Simulation summary

a Ba$_{2}$AgIn$_{2}$(010) slab in C2/m (t$_{film}$ = 10.4 Å) was studied in PBEsol, where its mean density of states in a window of roughly ±0.2 eV centred on E$_{F}$ equals 0.732 states/eV per atom. a Sr$_{3}$Ga$_{4}$(100) slab in Immm (t$_{film}$ = 8.6 Å) was studied in r2SCAN, where its mean density of states in a window of roughly ±0.2 eV centred on E$_{F}$ equals 0.617 states/eV per atom. A (100) film of BaNi2Si (about 10 Å thick) was studied in PBEsol, where its mean density of states in a window of roughly ±0.2 eV centred on E$_{F}$ equals 0.594 states/eV per atom. a SnGeSiO$_{6}$(11$\bar{2}$0) slab in P312 (t$_{film}$ = 7.2 Å) was studied in r2SCAN-L (remark: doubtful: the cells may differ in a second way, such as a distortion that only some of them made, so their differences needn't come from the stated change), where its IP equals 7.6 eV. Within PBEsol, an Al-on-Ge substitution in Mn$_{2}$Ni$_{3}$Ge in R$\bar{3}$m (1 of 4 replaced) is found to have a mean density of states in a window of roughly ±0.4 eV centred on E$_{F}$ of 0.699 states/eV per atom, a spin polarisation in the vicinity of the Fermi level of -20.90 %, a total spin magnetic moment of the cell of 32.74 μB and a maximum local spin moment of 3.578 μB. Within r2SCAN, a RhNiCu$_{2}$(100) slab in I$\bar{4}$m2 (t$_{film}$ = 5.5 Å) (remark: doubtful) is found to have a surface energy σ of 2.1 J/m^2. a VCo$_{3}$Ga$_{2}$(101) slab in P4/mmm (t$_{film}$ = 10.4 Å) was studied in r2SCAN, where its mean density of states in a window of roughly ±0.2 eV centred on E$_{F}$ equals 0.601 states/eV per atom. Within PET-MAD-S 1.6 (machine-learned potential), a neutral Al vacancy (site 2 of 3) in NbRu$_{5}$NiAl$_{5}$ in I$\bar{4}$m2 (24-atom supercell, elemental reference states) is found to have a formation energy E$_{f}$ of 4.1 eV. Zr$_{2}$SnPt$_{3}$Se$_{6}$Te$_{6}$ in Cm was studied in r2SCAN+D3(BJ), where its volume per atom equals 25 Å^3/atom. P4SeS5 in P1 was studied in PET-OMat-S+D3(BJ) (machine-learned potential), where its volume per atom equals 22 Å^3/atom. A neutral Al-on-Nb antisite (site 1 of 2) in Nb4AlC2P in P-6m2 (32-atom cell, from the pure elements) was studied in MACE-MPA-0 (machine-learned potential), where its formation energy E$_{f}$ equals 2.2 eV. A 2D sheet of NbS$_{2}$Br$_{2}$ in C2/m (3-layer-thick film) was studied in HSE06+D3, where its calculated direct band gap equals 2.543 eV. Within r2SCAN+rVV10, NbCrN in P4/nmm is found to have an enthalpy of formation of -0.9 eV per atom. CrSb$_{3}$Se$_{6}$S$_{2}$ in C2/m was studied in rev-vdW-DF2, where its volume per atom equals 25 Å^3/atom. A sheet of VCl3 in P-31m (2 layers) was studied in r2SCAN, where its total magnetic moment per atom equals 0.5 μ_B/atom. Within r2SCAN, AgHS in C2/m is found to have a calculated width of the largest electronic gap close to E$_{F}$ of 0.929 eV and a calculated ε(lowest unoccupied) − ε(highest occupied) of 0.929 eV.